First-principles data

| Compound | Space group | Functional | Result |
|---|---|---|---|
| GaRh2Ta2Sb | I-42d, No. 122 | HSE06 | calculated least direct gap 1.34 eV; calculated band gap with spin-orbit coupling 1.26 eV; calculated least direct gap with spin-orbit coupling 1.26 eV |
| lithium chromium oxide | Fd-3m, No. 227 | HSE06 | calculated least direct gap 4.96 eV |
| Rb2GeF6 | P63mc | HSE06 | calculated least direct gap 8.73 eV; calculated band gap with spin-orbit coupling 8.72 eV |
| Tl2Sc2USe6 | C2/m | r²SCAN+rVV10 | calculated least direct gap 0.68 eV; calculated band gap with spin-orbit coupling 0.55 eV |
| MnVO3 | P-1 | HSE06 | calculated least direct gap 2.70 eV |
| cesium zinc borate fluoride | R32, No. 155 | HSE06 | calculated least direct gap 5.99 eV; calculated band gap with spin-orbit coupling 5.48 eV |
| MnFrHP3O10 | C2, No. 5 | HSE06 | calculated least direct gap 3.20 eV; calculated band gap with spin-orbit coupling 2.86 eV |
| C5H6N2O2S | P-1, No. 2 | HSE06 | calculated least direct gap 4.91 eV; calculated band gap with spin-orbit coupling 4.89 eV |
| C12H16N6O2 | C2/c, No. 15 | HSE06 | calculated least direct gap 3.94 eV; calculated band gap with spin-orbit coupling 3.92 eV |
| RuBi2CaO8 | P2/m, No. 10 | HSE06 | calculated least direct gap 0.20 eV |
| LiCrCO7S | P2_1, No. 4 | HSE06 | calculated least direct gap 4.83 eV |
| IrCoRbS3 | P2_1/m, No. 11 | HSE06 | calculated least direct gap 2.16 eV; calculated band gap with spin-orbit coupling 2.13 eV |
| C12H8CuN2O4 | Cc, No. 9 | HSE06 | calculated least direct gap 4.06 eV |
| PbSrTe2 | P4/mmm, No. 123 | HSE06 | calculated least direct gap 1.54 eV; calculated band gap with spin-orbit coupling 0.52 eV; calculated least direct gap with spin-orbit coupling 0.52 eV |
| CdF4 | C2/m, No. 12 | HSE06 | calculated least direct gap 5.26 eV; calculated band gap with spin-orbit coupling 5.17 eV |
| chromium(II) fluoride | P2_1/c, No. 14 | HSE06 | calculated least direct gap 3.91 eV |
| SrB2C2 | I4/mcm, No. 140 | HSE06 | calculated least direct gap 1.41 eV; calculated band gap with spin-orbit coupling 0.85 eV |
| La2OSe2 | Ibam, No. 72 | r²SCAN | calculated least direct gap 1.44 eV |
| MgMnVP2O8F2 | P-1, No. 2 | HSE06 | calculated least direct gap 1.52 eV |
| Rb2SiCl6 | Fm-3m | HSE06 | calculated least direct gap 4.43 eV; calculated band gap with spin-orbit coupling 4.41 eV |
| RbAlN4H8 | P4/n, No. 85 | HSE06 | calculated least direct gap 4.79 eV; calculated band gap with spin-orbit coupling 4.79 eV |
| VBe3KF9 | P-6c2, No. 188 | r²SCAN+U | calculated least direct gap 3.10 eV |
| C26H32N4NiO4P2S4 | P-1 | HSE06 | calculated least direct gap 3.92 eV |
| ZnNa2Si2O6 | Fdd2, No. 43 | GW (G0W0 from r²SCAN) | calculated least direct gap 7.52 eV; quasiparticle weight at valence top 0.80; quasiparticle weight at conduction bottom 0.87; calculated band gap with spin-orbit coupling 7.47 eV; calculated least direct gap with spin-orbit coupling 7.52 eV |
| VMgCl4 | P2/m, No. 10 | HSE06 | calculated least direct gap 4.60 eV |
| sarabauite (CaSb10O10S6) | - | HSE06 | calculated least direct gap 2.52 eV; calculated band gap with spin-orbit coupling 2.46 eV; calculated least direct gap with spin-orbit coupling 2.47 eV |
| Be2MgTeO6 | C2/c, No. 15 | HSE06 | calculated least direct gap 4.82 eV; calculated band gap with spin-orbit coupling 4.35 eV; calculated least direct gap with spin-orbit coupling 4.82 eV |
| Ba3(UO2)2(As2O7)(AsO4)2 | C2/c | HSE06 | calculated least direct gap 4.52 eV; calculated band gap with spin-orbit coupling 4.30 eV; calculated least direct gap with spin-orbit coupling 4.30 eV |
| CuYSe2 | C2/m, No. 12 | HSE06 | calculated least direct gap 2.04 eV; calculated band gap with spin-orbit coupling 1.91 eV |
| TeOF2 | Pca2_1, No. 29 | HSE06 | calculated least direct gap 4.69 eV; calculated band gap with spin-orbit coupling 4.60 eV; calculated least direct gap with spin-orbit coupling 4.60 eV |
| Li2NiCoP2O8 | P2_1/m, No. 11 | HSE06 | calculated least direct gap 4.67 eV |
| C15H16N2O4S | P-1 | HSE06 | calculated least direct gap 4.25 eV; calculated band gap with spin-orbit coupling 4.22 eV |